Simulation summary

According to r²SCAN, Sc₆Sb₃AsSe₂ in #12 has a density of states within about 0.4 eV of the Fermi level of 0.377 states/eV per atom.
According to BEEF-vdW, a neutral H interstitial defect in Mn₂NiGe in #123 (32-atom host supercell) has a density of states within about 0.4 eV of the Fermi level of 0.869 states/eV per atom, a spin polarisation near the Fermi level of -32.20 %, a net spin moment of the cell of 47.01 μB and a largest spin moment on one atom of 2.907 μB.
At the r²SCAN level, a neutral Ir vacancy in Sr2IrN2 in I4/mmm (25-atom cell) shows a density of states within about 0.4 eV of the Fermi level of 0.454 states/eV per atom.
According to GGA-PBEsol, BaNi₂Sn₂O₇ in #139 (remark: not the ground state; doubtful: the moment doesn't fit the electron count, so bands are partly filled on this k-mesh) has a density of states within about 0.4 eV of the Fermi level of 0.169 states/eV per atom, a spin polarisation near the Fermi level of -10.64 % and a largest spin moment on one atom of 1.508 μB.
At the HSE12s level, a neutral Si vacancy defect (site 2 of 3) in Ta₄MoSi₃C₈ in #156 (48-atom host supercell) shows a density of states within about 0.4 eV of the Fermi level of 0.296 states/eV per atom.
According to r²SCAN, a Cd-on-Sn substitution in NiAuSnSb in #156 (1/9 substitution) has a density of states within about 0.4 eV of the Fermi level of 0.431 states/eV per atom.
At the GGA-PBEsol level, a Sb-on-Sn substitution in ordered Si₀.₅Ge₀.₂₅Sn₀.₂₅ in #44 (1/8 substitution) shows a density of states within about 0.4 eV of the Fermi level of 0.190 states/eV per atom.
At the r²SCAN level, In substituting for Ge in A15 Mo3Ge in Pm-3n (1 in 8) (remark: doubtful: the average over energy may be far from the value at the Fermi level itself, and can even change the other way) shows a density of states within about 0.4 eV of the Fermi level of 0.489 states/eV per atom.